Calculated properties

Calculations on Sc6PuO12 in R-3 with DFT (r2SCAN) yield an enthalpy of formation of -3.60 eV per atom.